Calculated properties

When one impact of a neutral 25 eV He atom on bromine-terminated silicon (100) in the 2×1 reconstruction (one Br at each end of every dimer) (incident along the normal, aimed at a point 0.1 Å from the highest Si atom, on a line that passes 0.77 Å from Br 2.1 Å above the top and 0.10 Å from Si at the top, slab at 0 K, at the moment of the greatest force on the projectile) is calculated with r2SCAN molecular dynamics (remark: one trajectory, not a mean), the force on the projectile is 35.1 eV/Å, the distance from the projectile to the nearest Br atom is 1.14 Å and the kinetic energy of the projectile is 10.50 eV. We ran r2SCAN molecular dynamics on one impact of a neutral 25 eV Ne atom on adsorbate-free Mo(110) (incident along the normal, aimed at a point 0.1 Å from the highest Mo atom, on a line that passes 0.10 Å from Mo at the top and 1.47 Å from Mo 2.1 Å below the top, slab at 0 K, at the moment of the greatest force on the projectile) (remark: one trajectory, not a mean) and found that its force on the projectile is 88.1 eV/Å, its distance from the projectile to the nearest Mo atom is 1.30 Å, its depth of the projectile (below the host's highest atom, negative above it) is -1.25 Å and its kinetic energy of the projectile is 1.38 eV. When one impact of a neutral 25 eV H atom on slab of Si0.5Ge0.5(100)-(2×1) with one Cl at each end of every surface dimer (incident along the normal, aimed at a point 0.1 Å from the highest Si atom, on a line that passes 0.64 Å from Cl 1.9 Å above the top and 0.10 Å from Si at the top, slab at 0 K, at the moment of the greatest force on the projectile) is calculated with r2SCAN molecular dynamics (remark: one trajectory, not a mean), the force on the projectile is 56.4 eV/Å, the distance from the projectile to the nearest Cl atom is 0.83 Å, the depth of the projectile (below the host's highest atom, negative above it) is -2.34 Å and the kinetic energy of the projectile is 15.77 eV.